With PET-OMat-S (machine-learned potential), we obtain for a neutral Mg vacancy in RbKMg2Bi2 in P4mm (24-atom cell, from the pure elements) a defect formation enthalpy ΔHf of 1.87 eV. When Cu2O (Pn-3m) is measured, the ionisation energy is 5.15 eV (photoemission threshold). With r2SCAN, we obtain for the (311) surface plane of cubic cuprous oxide (Cu2O) in Pn-3m (6.4 Å slab) an E_vac − E_VBM of 4.79 eV.